W2S3Se [#156]; PBE; calculated widest gap near the Fermi level 0.632 eV; calculated gap between filled and empty levels 0.632 eV
PdAu [R-3m]; PBEsol; mean Fermi velocity 5.053 10⁵ m/s
TiSnS3Se [#156], neutral vacancy on the S sublattice (site 2 of 3), under +1.6% of biaxial strain in the (0001) plane, 24-atom cell; r2SCAN; net spin moment of the cell 2 μB; largest spin moment on one atom 0.568 μB
CoCu2 [I4/mmm]; RPBE (remark: doubtful: it includes the strain energy of another functional's geometry); formation energy 0.13 eV/atom
Ni2GeSi [#11]; PBEsol; formation energy -0.46 eV/atom
Co2PdNi [#47]; PBEsol; formation energy 0.06 eV/atom
hexagonal niobium disilicide, (0001) slab, 4.4 Å film; PBEsol; density of states within about 0.2 eV of the Fermi level 0.554 states/eV per atom
VCrP2Se8 [#1]; rVV10 (remark: doubtful: it relaxed to a cell whose proportions differ from the given one's by over 8%); density of states within about 0.4 eV of the Fermi level 0.361 states/eV per atom; spin polarisation near the Fermi level 65.19 %; largest spin moment on one atom 2.694 μB